Zn3Rh2La [P6/mmm] was studied in r²SCAN, where its volume equals 17 Å³/atom. As measured, WSe2 (2H, P63/mmc) has a density of 9.35 g/cm³. As measured, WSe2 (P63/mmc) has a cohesive energy of 5.13 eV per atom (heats of formation). Within r2SCAN+rVV10, WSe2 [P-6m2] is found to have a density of 8.39 g/cm³, an energy above competing phases of 27 meV/atom and a cohesive energy of 5.19 eV/atom. BiGaCs2 [C2/c] was studied in GGA-PBE, where its density equals 4.59 g/cm³, its energy above competing phases equals 70 meV/atom, its cohesive energy equals 1.91 eV/atom and its states at Fermi level equals 0.11 per eV per atom. Rb2C2O4 [Cmmm] was studied in r²SCAN, where its formation energy equals -1.7 eV/atom.